At the HSE level, an O vacancy with added NH near the interface of amorphous HfO$_{2}$ on amorphous In$_{2}$O$_{3}$ (a-In$_{2}$O$_{3}$ side of interface 1, d = 6.5 Å) (remark: one site in one model; the glass itself may hold the carrier; the passivant doesn't stay bonded at the defect; this method missed its lab check) shows a +2/0 CTL referenced to the VBM of amorphous In$_{2}$O$_{3}$ of 1.45 eV.